DFT results

compound & space group & functional & result \\
\hline
Ga1 N3 Ti4 & P63/mmc & r2SCAN & C11 434 GPa; C12 112 GPa; C13 118 GPa; C33 390 GPa; C44 164 GPa \\
As1 Cl1 S2 Sr4 & I4/mmm & r²SCAN+rVV10 & average volume per atom 28.6 A^3/atom \\
C1 Sc1 Y1 & P21/m & r²SCAN+rVV10 & C11 177 GPa; C12 50.5 GPa; C13 22.0 GPa; C22 177 GPa; C23 17.9 GPa; C33 123 GPa \\
CaNi5Ga7 & Imm2 & r2SCAN & hyperbolic bandwidth 0.00 eV; mean imaginary part of the interband dielectric function from 800 to 2500 nm 50 \\
Cu3 F12 Hg1 Rb4 & Im-3m & HSE06 & largest sphere-integrated Cu moment magnitude 0.84 μB \\
Ag1 Lu1 P2 S6 & P-31c & r²SCAN+rVV10 & me* 1.60 m_e \\
As1 Ba1 In1 O1 & Pmc21 & r²SCAN+rVV10 & Ba 5p electron count per atom (filled states) 5.9; occupied Ba 5p band center relative to the valence band maximum -12.80 eV; In 5s electron count per atom (filled states) 0.9; occupied In 5s band center relative to the valence band maximum -6.03 eV; In 5p electron count per atom (filled states) 1.3; occupied In 5p band center relative to the valence band maximum -3.98 eV \\
Er5Au2Bi & I4/mcm & r2SCAN & Drude plasma frequency 2.18 eV; Fermi velocity vF (rms) 2.42 ×10⁵ m/s; bulk resistivity × electron mean free path 27.5 ×10⁻¹⁶ Ω m²; minimum unscreened plasma frequency 1.95 eV; plasma frequency along the direction where it is highest 2.58 eV; resistivity × MFP along the best axis 21.5 ×10⁻¹⁶ Ω m² \\
Au2 Ga3 Sc3 & P-62m & r2SCAN & Ga NQCC (absolute value) 26.7 MHz; highest ν_NQR(Ga) 13.4 MHz \\
Cu3 In1 Pd4 & I4/mmm & r2SCAN & unscreened plasma energy of the conduction electrons 5.56 eV; unscreened plasma energy (minimum over polarisation directions) 5.28 eV; −ε′/ε″ (633 nm) 0.46; fraction of incident sunlight absorbed by an opaque specimen 35 %; luminous transmittance T_lum for a 10 nm thin film 27 %; hyperbolic bandwidth 0.00 eV \\
CuAu2ZnGa & P21/m & r2SCAN & Vzz(Cu) 2.91 ×10²¹ V/m²; asymmetry parameter of the electric field gradient at Cu 0.60; Cu NQCC (absolute value) 15.5 MHz; highest ν_NQR(Cu) 8.20 MHz; Vzz(Zn) -1.61 ×10²¹ V/m²; asymmetry parameter of the electric field gradient at Zn 0.63 \\
Ba2 F7 Zn1 & C2/c & r2SCAN & average volume per atom 15.7 A^3/atom \\